First-principles data

When a Ga vacancy (V_Ga) in beta-gallia (charge -1, spin 1, on the Ga site with 4 O at a mean 1.84 Å, about C2h symmetry, nucleus: Ga with 6 O at 1.97 to 2.03 Å, part of the defect, 3.72 Å from the atom with the most spin) is calculated with DD-PBE0 on HSE06 geometries (remark: the isotropic part lacks core polarization), the gallium-69 contact hyperfine constant is -1.72 MHz and the Ga-69 dipolar hyperfine constant A_dip (A∥ = A_iso + 2A_dip) is 0.38 MHz.
When interstitial H (H_i) in wurtzite gallium(III) nitride (charge 0, spin 1/2, about C3v symmetry, nucleus: Ga with 4 N at 1.94 to 1.95 Å, 4.06 Å from the atom with the most spin, mean of 3 alike) is calculated with PBEsol on HSE06 geometries (remark: this charge is never the stable one; the isotropic part lacks core polarization), the gallium-69 contact hyperfine constant is 102 MHz and the Ga-69 dipolar hyperfine constant A_dip (A∥ = A_iso + 2A_dip) is 7.05 MHz.
When antisite Zn on the Ga sublattice paired with an Al substitutional on Ga (Zn_Ga–Al_Ga) in monoclinic IGZO (space group P2/m) (Ga and Zn ordered in rows, charge 0, spin 1/2, about Cs symmetry, nucleus: Ga with 5 O at 1.88 to 2.19 Å, 4.06 Å from the atom with the most spin, mean of 2 alike) is calculated with PBEsol on HSE06 geometries (remark: the isotropic part lacks core polarization), the gallium-69 contact hyperfine constant is -5.33 MHz and the Ga-69 dipolar hyperfine constant A_dip (A∥ = A_iso + 2A_dip) is 0.19 MHz.